DFT results

[LDA] Ga2SeS, sheet (remark: doubtful): ionization potential (IP) = 6.20 eV
[r2SCAN] BiSc5Se2Te7, freestanding sheet (remark: doubtful): ionization potential (IP) = 5.95 eV
[PBE] ScGe2SbS5, sheet, +1% uniaxial strain along a shortest lattice vector (remark: doubtful): ionization potential (IP) = 6.44 eV
[PBEsol] BiSb3Se4Te2, sheet, -0.8% biaxial strain in its plane: ionization potential (IP) = 5.59 eV
[PBE] calcium hydride iodide, freestanding sheet, cell parameters taken from CaHBr: ionization potential (IP) = 6.45 eV
[PBE] boron monoarsenide, freestanding sheet: ionization potential (IP) = 4.91 eV
[r2SCAN] Sn3PbS2Se2, freestanding sheet (remark: doubtful): ionization potential (IP) = 4.21 eV
[rev-vdW-DF2] Hf3TiSe8, freestanding sheet: ionization potential (IP) = 5.57 eV
[PBE] stannic sulfide, freestanding sheet: ionization potential (IP) = 6.82 eV
[PBE] MoWS4, freestanding sheet, in-plane uniaxial ε = +4.5%, ⊥ shortest lattice translation: ionization potential (IP) = 5.74 eV
[r2SCAN+D4] Bi2AsSb3Se4Te5, freestanding sheet (remark: doubtful): ionization potential (IP) = 5.05 eV
[HSE06@PBE] Si3C5, sheet, +1.6% biaxial strain in its plane (remark: doubtful): ionization potential (IP) = 5.41 eV
[PBE] GeNBr, freestanding sheet, cell parameters taken from SnNBr: ionization potential (IP) = 6.95 eV
[PBE] NiO8F2, freestanding sheet: ionization potential (IP) = 7.05 eV
[TPSS] molybdic oxide, freestanding sheet: ionization potential (IP) = 8.53 eV
[PBE] molybdenum(IV) telluride, freestanding sheet, biaxially strained in plane by -2.4%: ionization potential (IP) = 4.78 eV